Calculated properties

4H-SiC [P6$_3$mc, No. 186], pair made of a F substitutional on C and a Ge substitutional on Si, 4H polytype, -1 charge state, C site with 4 Si neighbors at 1.88–1.90 Å and Si site with 4 C neighbors at 1.88–1.89 Å by DFT-r2SCAN (remark: such values missed their lab check; the frozen core may make Si's shifts 10 to 20% too large) => initial-state Si 2p binding-energy shift from the perfect crystal (one atom 2.2 Å from the defect's centre) 0.12 eV, initial-state Si 2p binding-energy shift from the perfect crystal (one atom 2.3 Å from the defect's centre) 0.42 eV, initial-state Si 2p binding-energy shift from the perfect crystal (one atom 2.9 Å from the defect's centre) -1.05 eV, initial-state Si 2p binding-energy shift from the perfect crystal (one atom 3.3 Å from the defect's centre) -0.41 eV, initial-state Si 2p binding-energy shift from the perfect crystal (one atom 3.5 Å from the defect's centre, the lower in value of 2 sorts there) -0.41 eV, initial-state Si 2p binding-energy shift from the perfect crystal (one atom 3.5 Å from the defect's centre, the higher in value of 2 sorts there) -0.32 eV
Mn substituting for Si at the coincidence interface of tetragonal WSi2(110) with Ti-terminated TiN(111), substituting on the most open Si site, one solute atom per 0.71 nm², matched at 4:9 surface cells, rotated by 0.2°, TiN strained by 1.2% and 0.4% by DFT-r2SCAN (remark: not checked against measurements; an idealized interface, with no sites tried inside the TiN) => segregation energy from a substitutional site in bulk WSi2 (negative if bound) -0.16 eV
Si dangling bond back-bonded to three Si atoms near the SiO$_2$/Si(001) interface, 0.7 Å into the Si from interface 2, total charge 0, reaction: Si• + H2 → Si-H + H by LC-ωPBE (remark: one path at one site in one model; an end point may not be fully relaxed; the same calculation in HSE06 missed its lab check) => reaction energy from separated reactants to separated products 0.98 eV
gaseous BCl2(OiPr), name: dichloro(isopropoxy)borane by binary-encounter-Bethe (BEB) theory on G0W0 levels//ωB97X-D3(BJ) (remark: not checked against measurements) => total electron-impact ionization cross section at 100 eV 17.7 Å², total electron-impact ionization cross section at 200 eV 14.1 Å², total electron-impact ionization cross section at 500 eV 8.23 Å², total electron-impact ionization cross section at 1000 eV 4.98 Å²
hydroxylated α-cristobalite SiO$_2$(101) (single silanols, 4.9 OH/nm²), band of the C-H stretch of CH bonded to two C and O (3 modes per cell) at the reacting site after the step O-H* + Hf(OiPr)4 → O-Hf(OiPr)3* + iPrOH, simulation cell of 1.6 nm² by DFT-PBEsol (remark: another conformer than in r2SCAN+rVV10; the product may have lower forms) => mean length of the stretching bonds 1.111 Å
a-Ga-Zn-O (cation ratio Ga:Zn = 2:1), 12 O atoms (those within 4 Å of the defect) at an O vacancy (charge 0; the missing O was bonded to 2 Ga and 1 Zn; nearest metals Ga at 1.4 Å, Ga at 1.6 Å, Zn at 2.4 Å, Ga at 3.1 Å and Ga at 3.3 Å) by DFT-r2SCAN (remark: not checked against measurements; a learned potential made the glass) => mean initial-state O 1s binding-energy shift (relative to the same atoms without the defect) -0.18 eV
Al(C$_2$H$_5$)$_3$(ads) → Al(C$_2$H$_5$)$_2$(ads) + C$_2$H$_5$(ads) on the Al-terminated (110) surface of Al$_3$Ti at a C$_2$H$_5$ precoverage of 5.0 nm⁻², A = 1.4 nm² by optB88-vdW//rev-vdW-DF2 (remark: the same calculation in rev-vdW-DF2 missed its lab check on clean surfaces' barriers; the layer rearranges into a higher form than its reference, and a lower one may exist; further bonds break past the saddle) => energy of the transition state relative to the gas-phase reactant 0.70 eV
β-Si$_3$N$_4$(0001) surface with 6.0 NH$_2$/nm² and 6.0 NH/nm², reaction N-H* + Si(NCO)4 → N-Si(NCO)3* + HNCO (first ligand exchange), simulation cell of area 1.50 nm² by r²SCAN+rVV10 (remark: not checked against measurements) => adsorption energy before reaction (negative if bound) -0.69 eV, reaction energy (from the separated reactants to the separated products) -0.52 eV, reaction energy (from the separated reactants to the adsorbed products, before desorption) -1.05 eV, desorption energy of the gaseous product 0.53 eV
Si(100)-(2×1), with one Cl on each dimer atom, etch step (*Si)SiCl3 + *Si-Cl → *Si-*Si + SiCl4(g), where the two that stay were already bonded before the step (SiCl4 leaving, with a neighbour's Cl; once the site has reacted with 2 Cl2; Ge in place of one of the site's Si neighbours), 1.18 nm² cell by r²SCAN+rVV10 (remark: includes the strain of a crowded layer; other bonds change too) => zero-point correction to the activation barrier (from an intermediate) -0.03 eV
amorphous In-Ga-Zn oxide (In:Ga:Zn = 1:4:1), O atom (bonded to 3 Ga; 2.62 Å from the defect) at an O vacancy holding one H (charge -1; as H on metal; the missing O was bonded to 1 In, 2 Ga and 1 Zn; nearest metals Ga at 1.7 Å, Zn at 2.1 Å, In at 2.3 Å, Ga at 2.6 Å and Ga at 3.4 Å) by LAK on r²SCAN geometries (remark: such values missed their lab check; a learned potential made the glass; metals trap two of the electrons, and in HSE06 such forms are almost never as stable as charge +1; includes a lasting rearrangement of the glass) => quadrupole coupling C_Q of ¹⁷O 4.42 MHz
Ni$_2$Al$_3$ [P$\bar{3}$m1, No. 164], one Cl atom captured by the Ni monovacancy, chlorine with 4 Al in its first coordination shell by RPBE on rescaled r²SCAN geometries (remark: not checked against measurements; the lowest interstitial has a host atom off its site, which may take a high barrier to reach; in the undisturbed crystal it would dissolve less, bind to vacancies much more strongly and perhaps move faster) => binding energy of interstitial Cl to the vacancy (positive if they attract, without zero-point energy) 1.28 eV, binding energy of interstitial Cl to the vacancy (positive if they attract, with zero-point energy from r2SCAN) 1.28 eV
Mo [Im$\bar{3}$m, No. 229], vacancy-mediated Sb diffusion, substitutional on the Mo site, paired with V_Mo by DFT-r2SCAN => Bader charge of Sb (in the lowest state) -0.46 e, magnetic moment of Sb (in the lowest state) 0 μB, relaxation volume (in the lowest state) -2.4 Å³, shortest Sb-Mo distance (in the lowest state) 2.74 Å